r2SCAN+rVV10 predicts that the etch step (*O)(*Si)(*SiCl)SiCl + Cl2(g) → (*O)(*SiCl)SiCl2 + *SiCl (Cl2 breaking the Si-Si back bond; O inserted in one of its back bonds) on Si(100)-(2×1):Cl with one Cl per dimer atom (lateral cell size: 1.18 nm²) has an outward surface dipole change per cell from before to after the step, with any gas-phase product removed of 0.03 e Å.